{"compound": "Al3 As2 Ga1 P2", "space_group": "P4̄m2, #115", "system": "Al_Ga× center, relative to the pure elements, supercell of 32 atoms", "method": "PBEsol", "ΔEf [eV]": -0.4}
{"compound": "Se1 Sn2 Te2", "space_group": "R3̄m, #166", "method": "r2SCAN+rVV10", "E_form [eV/atom]": -0.3}
{"compound": "calcium vanadium oxide Ca₂VO₃", "space_group": "C2/m, #12", "system": "v_O× center (next to 3 Ca and 3 V), simulation box of 48 atoms", "method": "optB88-vdW", "net spin magnetisation per cell [Bohr magnetons]": 0.000, "largest on-site spin moment [Bohr magnetons]": 2.428}
{"compound": "nickel platinum aluminum silicide Ni₂Pt₂AlSi₇", "space_group": "Fmm2, #42", "method": "OFR2", "remark": "doubtful: it includes the strain energy of another functional's geometry", "enthalpy of mixing ΔH_mix from the P4/mmm end members NiPtAl₄ and NiPtSi₄ [meV per atom]": -54.09}